First-principles data

crystal; symmetry; system; method; result
Rh3PtGa2; P-3m1, No. 164; on the lattice of Rh3NiGa2; HSE06 hybrid DFT; lowest optical phonon at the zone centre (negative if imaginary) 115.2 cm⁻¹
KMg4Bi3; P4/mmm, No. 123; -; DFT (PBEsol); "lowest optical phonon at the zone centre (negative if imaginary) 39.11 cm⁻¹; mean lattice thermal conductivity at 300 K 1.148 W/(m K); lattice thermal conductivity across the c axis at 300 K 1.552 W/(m K); lattice thermal conductivity along the c axis at 300 K 0.339 W/(m K); mean lattice thermal conductivity at 300 K with a single isotope of each element 1.180 W/(m K)"
Ge2Sn3S4Se6; P3m1, No. 156; -; r²SCAN+D3(BJ); lowest optical phonon at the zone centre (negative if imaginary) 13.49 cm⁻¹
Mg3GeO; Pm-3m, No. 221; -; MACE-MPA-0 (machine-learned potential); lowest optical phonon at the zone centre (negative if imaginary) 128.6 cm⁻¹
InAl5P4As2; P3m1; -; DFT (PBEsol); lowest optical phonon at the zone centre (negative if imaginary) 38.11 cm⁻¹
CaMgAu2Sn; I-4m2, No. 119; on the lattice of SrMgAu2Sn; HISS; lowest optical phonon at the zone centre (negative if imaginary) 47.61 cm⁻¹
YVOSe2; C2/m, No. 12; at 5 GPa; r2SCAN meta-GGA; lowest optical phonon at the zone centre (negative if imaginary) 86.20 cm⁻¹
Pb2C; I-4m2; -; HISS; lowest optical phonon at the zone centre (negative if imaginary) -30.39 cm⁻¹